First-principles data

Compound & System & Method & Remark & Result & observed \\
\hline
amorphous In-Ga-Zn oxide (In:Ga:Zn = 4:1:1) & O atom (bonded to 1 In and 2 Ga; 2.62 Å from the defect) at an O vacancy holding one H (charge -1; as H on metal; the missing O was bonded to 4 In; nearest metals Ga at 1.7 Å, In at 1.7 Å, In at 1.8 Å, In at 3.2 Å and Zn at 3.6 Å) & r2SCAN meta-GGA & not checked against measurements; a learned potential made the glass; it may ionize in a larger cell; metals trap two of the electrons, and in HSE06 such forms are almost never as stable as charge +1; without the cell's charged background, about 0.2 eV higher per unit of positive charge; with the core hole its sign may differ & O 1s BE shift (initial state only) vs. mean O BE of the defect-free film -0.28 eV; O 1s BE shift (initial state only, same atom, defective minus pristine) 0.05 eV & - \\
hydroxylated monoclinic HfO2(-111), with 2.3 terminal OH and 2.3 bridging OH per nm², then modified (OH replaced by Cl: 3.1 per nm²) & recoil ejection of Cl from the surface, 6.889 eV primary knock-on atom Cl, 0.28 Å deeper than the outermost atom, 2 Cl–Hf bonds to the slab, directed along the normal toward vacuum, 1.31 nm² cell, 0 K, one simulation & r2SCAN molecular dynamics & the fragment may still share charge with the slab where its flight was stopped & upward displacement of the Cl atom at 8.75 fs 0.53 Å; upward displacement of the Cl atom at 17.75 fs 1.02 Å; upward displacement of the Cl atom at 28.25 fs 1.54 Å; upward displacement of the Cl atom at 38.75 fs 2.00 Å; upward displacement of the Cl atom at 52.25 fs 2.54 Å; upward displacement of the Cl atom at 65.75 fs 3.03 Å & - \\
α-cristobalite SiO$_{2}$(101) surface with 4.9 single silanols/nm² & etch step (*O)Si(CH3)3 + HF(g) → *OH + SiF(CH3)3(g) (HF breaking the last Si-O back bond), simulation cell of 1.63 nm² & transition-state theory on rev-vdW-DF2//r2SCAN+rVV10 & r2SCAN+rVV10 missed its lab check on barriers; a lower path may exist & log10(r/s⁻¹) for barrier crossing per vacant site from the gas at 1 Torr and 25 °C -10.7; log10(r/s⁻¹) for barrier crossing per vacant site from the gas at 1 Torr and 250 °C -5.2; log10(r/s⁻¹) for barrier crossing per vacant site from the gas at 1 Torr and 600 °C -2.2; base-10 logarithm of the first-order rate constant in s⁻¹ for reaction of the adsorbed reactant at 25 °C -10.3; base-10 logarithm of the first-order rate constant in s⁻¹ for reaction of the adsorbed reactant at 250 °C -0.3; base-10 logarithm of the first-order rate constant in s⁻¹ for reaction of the adsorbed reactant at 600 °C 5.1 & - \\
atomic I adsorbed on Si/Ti-terminated C54-TiSi2(131) (axes a < b < c) & - & rev-vdW-DF2 & this method missed its lab check on binding energies & Gibbs free energy change on adsorption (harmonic) at 200 °C and 10 Pa -2.21 eV; Gibbs free energy change on adsorption (harmonic) at 300 °C and 10 Pa -2.01 eV; Gibbs free energy change on adsorption (harmonic) at 400 °C and 10 Pa -1.81 eV & - \\
amorphous Si$_{36}$F$_{8}$O$_{68}$ representing fluorosilicate glass (SiOF) with 7 at.% F & reaction Si-F + HCl → Si-Cl + HF of one molecule with one Si-F bond, cleavage of one 1.58 Å bond chosen for a low-lying transition state, the Si under attack having one F neighbor at 1.58 Å and three O at 1.61, 1.61 and 1.61 Å, the leaving F bonded to 1 Si & r2SCAN on r2SCAN+rVV10 geometries & the same calculation in r2SCAN+rVV10 missed its lab check on reaction energies; the glass is a bond-switching model & energy change on reaction (starting from the free gas and the empty glass, by-product lost to the gas phase, negative if energetically favoured) 0.57 eV & - \\
polar o-phase (Pca21) Hf$_{0.5}$Zr$_{0.5}$O$_{2}$ (001) film with 6 layers of metal ions and vacuum on both sides & c is the polar axis, cation planes alternate between Hf and Zr, top and bottom surfaces each gain 1 NH$_{3}$ per cell (26 Å²), face names follow the as-cut polarization & PBEsol on r2SCAN+rVV10 geometries & not checked against measurements; the film left that phase as it relaxed, and what it became depends on the search; rough, as the bare film leaves this phase & reaction energy per NH$_{3}$ taken up by the bare film (negative if exothermic) -1.322 eV & - \\
Si(100)-(2×1)-H with singly H-terminated dimer atoms & reaction Si-H* + SiMe3Cl → Si-Cl* + SiHMe3 (ligand's swap with surface hydrogen), A = 1.18 nm² per surface cell & RPBE//r2SCAN+rVV10 & not checked against measurements; the saddle covers only part of the step & activation energy with respect to the adsorbed reactant 2.07 eV; transition-state energy relative to the separated reactants 2.36 eV; reverse activation energy from the adsorbed products 1.91 eV; ΔE‡_overall, largest rise from any state to a subsequent one, desorption step included 2.36 eV & - \\
anatase TiO$_{2}$ co-doped with 1 Gd and 1 Ta on Ti sites per 8 formula units & stress-free, lowest-energy arrangement identified & DFT (PBEsol) & the same calculation in r2SCAN+rVV10 missed its lab check; these methods wrongly put other TiO2 phases below rutile & total energy with respect to the rutile phase -79.8 meV per formula unit & - \\
cubic diamond (C) & Gd$_{C}$, [defect] = 1×10²⁰ cm⁻³, q = -1, ignoring scattering from mobile carriers & PBEsol (partly with r2SCAN force constants) + T-matrix and Boltzmann transport & the same calculation in r2SCAN missed its lab check on dopants that give free carriers; from a small supercell, whose images affect the defect strongly & average phonon-defect relaxation rate 1/τ at 4 THz, mass mismatch only 17 ns⁻¹; average phonon-defect relaxation rate 1/τ at 6 THz, mass mismatch only 820 ns⁻¹; average phonon-defect relaxation rate 1/τ at 8 THz, mass mismatch only 330 ns⁻¹; average phonon-defect relaxation rate 1/τ at 12 THz, mass mismatch only 78 ns⁻¹; average phonon-defect relaxation rate 1/τ at 16 THz, mass mismatch only 56 ns⁻¹; average phonon-defect relaxation rate 1/τ at 24 THz, mass mismatch only 80 ns⁻¹ & - \\
single gas-phase pair of neutral Fe and Y atoms & spin treatment: unrestricted, state: lowest found & scalar-relativistic r2SCAN & - & expectation value of S² at a separation of 0.6 Å 0.76; expectation value of S² at a separation of 0.7 Å 0.77; expectation value of S² at a separation of 0.8 Å 0.76; expectation value of S² at a separation of 0.9 Å 0.75; expectation value of S² at a separation of 1 Å 0.75; expectation value of S² at a separation of 1.1 Å 0.75 & - \\
SiH$_{2}$(SiH$_{3}$)-H + F⁻ (aqueous Si-H cleavage, Si cluster model) & plus 3 explicit H2O, etchant conc. 1 M, proceeding associatively & ωB97M-V/C-PCM//B3LYP-D4 & this method missed its lab check & free energy of the pre-reaction complex with respect to the isolated reactants at 25 °C 33.8 kJ/mol; Gibbs free energy of the first transition state (Si-F bond formation) relative to the separated reactants at 25 °C 54.0 kJ/mol; G(adduct intermediate) − G(separated reactants) at 25 °C 52.0 kJ/mol; free energy of the Si–H cleavage/H-transfer transition state TS2 at 25 °C relative to the reactants at infinite separation 108.6 kJ/mol; free energy of the product complex with respect to the isolated reactants at 25 °C -22.7 kJ/mol & - \\
beta-Ga$_{2}$O$_{3}$ & N$_{O}$, on O bonded to 4 Ga at 2.01 Å on average, magnetization 1 μB per cell at charge 0 and 0 μB per cell at charge -1, not the lowest-energy form at charge 0 & r2SCAN meta-GGA & this method missed its lab check & (0/-1) charge transition level above the VBM 0.92 eV; (0/-1) charge transition level below the CBM 2.10 eV & Ga2O3 (β, C2/m): defect level above the valence band = 0.165 eV (film, for N, acceptor) \\